Zr2VFe3 (P63/mmc), (10-10) surface, 8.7 Å film by r2SCAN (remark: doubtful) → surface energy per unit area 2.24 J m⁻²
IrPTe (Pbca), (001) surface, 12.2 Å film by r2SCAN+SOC → IP 5.02 eV
K3Cl2I(11-20) (P-3m1, #164), 9.2 Å thick layer by r2SCAN+D3(BJ) → electron affinity (EA) 1.15 eV
BaTeSe2 (C2/c, #15) by r2SCAN → volume 34.0 Å3/atom
NaInSi2O6 (C2/c), B substituting for Si, 1 in 8 by r2SCAN (remark: doubtful: two programs disagree under PBEsol) → energy of substitution 4.29 eV
Zr5TiGa2C2 (Amm2, #38) by PBEsol → DOS near EF (about ±0.4 eV) 0.714 states/eV per atom, maximum phonon frequency at Γ (simulation cell) 582.6 cm-1, alloy formation enthalpy from the Cmcm parent compounds Ti3GaC and Zr3GaC 21.83 meV/atom
SrAuP(100) (I41md, #109), 6.4 Å thick layer by HISS+SOC → calculated electronic band gap 0.00 eV
TiO2-II (Pbcn, #60), Co_Ti defect, with 6.25% cobalt by r2SCAN (remark: doubtful: the run may have ended in a false, metastable or unconverged electronic or spin state) → net spin magnetization integrated over the cell 5 μB, max. atomic spin moment ms 3.147 μB
SrMgSn (Pnma), (010) surface, 9.7 Å film by mBEEF → surface energy per unit area 0.77 J m⁻²
Ge2C(100) (I-4m2, #119), 7.0 Å thick layer by optPBE-vdW → calculated electronic band gap 0.00 eV
Ba6SSe3Te2 (C2/m, #12), neutral V_Ba defect (next to 2 S, 3 Se and 1 Te), 36 atoms/cell by PBEsol (remark: doubtful: the moment doesn't fit the electron count, so bands are partly filled on this k-mesh) → net spin magnetization integrated over the cell 0.772 μB, max. atomic spin moment ms 0.165 μB
Pd5BiAs (P4/mmm, #123), neutral Bi_Pd defect (11-fold site), 28 atoms/cell by r2SCAN → DOS near EF (about ±0.4 eV) 0.501 states/eV per atom
La5CS4(110) (I4/m, #87), 19.3 Å thick layer by PBEsol → DOS near EF (about ±0.2 eV) 0.419 states/eV per atom
CsFeGaF6 (P312, #149), neutral O_i defect, 27 atoms/cell by optPBE-vdW → calculated largest Eg near the Fermi energy 0.935 eV, calculated E_LUMO − E_HOMO 0.000 eV
Sc2MnS4 (I41/amd, #141) by PBEsol (remark: not the ground state) → lattice parameter along the a axis 7.396 angstrom, lattice constant c 10.44 angstrom
Ca2Rh4InGa3 (P-4m2, #115), neutral Rh_Ga defect (5-fold site), 30 atoms/cell by r2SCAN+SOC → DOS near EF (about ±0.4 eV) 0.497 states/eV per atom
L12 TiAl3, Na_Ti defect, 1-in-8 replacement by LDA (remark: doubtful: it includes the strain energy of another functional's geometry) → energy of substitution 1.88 eV
Fe2Ir5Ni2, (001) thin film, with a thickness of about 11 Å, orientation given in the ordered crystal's own axes by vdW-DF-C09 (remark: not the ground state) → magnetization M 0.63 μ_B/atom
Ca2GdYLi4Pb4 (C2/m, #12) by PBEsol → bulk modulus K 38 GPa
SrCaPtAu (F-43m, #216) by HSE06 → DOS near EF (about ±0.2 eV) 0.389 states/eV per atom, Fermi-surface average of vF 8.073 10⁵ m/s
ScWN3(010) (P21/m, #11), 6.9 Å thick layer by HSE06 → electron affinity (EA) 2.64 eV
Sc8As4S3 (C2/m, #12), neutral V_Sc defect (next to 2 As and 3 S), 30 atoms/cell by HSE06 → DOS near EF (about ±0.4 eV) 0.287 states/eV per atom
FeSi-type RuSi (P213), Co substituting for Ru, 1 in 16 by r2SCAN → lattice parameter along the a axis 4.691 angstrom, average of the 13 shortest interatomic distances from the doping site 2.654 angstrom, per-atom volume change ΔV/V0 -0.924 %
SrMgPdAg (R3m), (11-20) surface, 9.2 Å film by r2SCAN → surface energy per unit area 0.83 J m⁻²
Ba2Mg6Ge3 (P31m, #157), Si_Ge defect, 1-in-9 replacement by MS-PBEl (remark: doubtful: the cell isn't fully relaxed) → energy of substitution 0.44 eV
Nb2TiMoC4(100) (I-4m2, #119), 4.4 Å thick layer by PBEsol → surface energy per unit area 1.72 J m⁻²
TiSe5 (Cmcm, #63), Bi_Se defect (3-fold site), with 5% bismuth by rVV10 → calculated E_LUMO − E_HOMO 0.000 eV
TiTa2Ru6Al3 (P-3m1), neutral Ru vacancy (next to 4 Al, 1 Ta and 3 Ti), 36-atom cell by r2SCAN → DOS near EF (about ±0.4 eV) 0.386 states/eV per atom
Cu3PSe4 (I-42m), Sn substituting for P, 1 in 5 by PBEsol → energy of substitution -0.90 eV
YHf4Ru5(101) (P4/mmm, #123), 12.7 Å thick layer by r2SCAN → mean NN distance 2.680 angstrom, film thickness measured between the outermost atomic centers 11.74 angstrom, shortest interatomic distance 2.537 angstrom
AgCrSnSe4 (Imma, #74) by r2SCAN → enthalpy of formation -0.54 eV per atom
Ti4GeSi(101) (P4/mcc, #124), 5.8 Å thick layer by r2SCAN+SOC → DOS near EF (about ±0.2 eV) 0.858 states/eV per atom